Calculated properties

Formula & Symmetry & System & Theory & Remark & Result \\
\hline
Sn2Fe3Ge & P6/mmm, #191 & spins up-up-down & r²SCAN+SOC & doubtful & magnetization M 0.31 Bohr magnetons per atom \\
AgCo2 & I4/mcm, #140 & - & PBEsol+DMFT & - & max. long-lived d moment (PM state) 1.502 μB; maximum equal-time d-shell moment 1.814 μB; m*/m_band 5.751 \\
SnHgAg2S2Te2 & C2, #5 & - & evGW0@r²SCAN & - & computed direct gap E_g,dir 0.347 eV \\
Zr4B3C & Pm-3m, #221 & - & PET-OMAD-S (machine-learned potential) & - & frequency of the lowest Γ-point optical mode (negative values denote imaginary frequencies) 167.4 cm^-1 \\
Fr4ZnP2 & R-3m & - & PET-MAD-S 1.6 (machine-learned potential) & without LO-TO splitting & highest-frequency Γ mode without LO–TO splitting 408 cm^-1 \\
BiAlPb2O6 & I4/m, #87 & - & B3PW91 & - & computed direct gap E_g,dir 2.541 eV \\
SnNS3 & R-3, #148 & - & r²SCAN+rVV10 & - & volume 20.0 Å^3/atom \\
GaLaCaGe & Amm2, #38 & - & PET-OMat-S (machine-learned potential) & - & bulk modulus B_0 50 GPa \\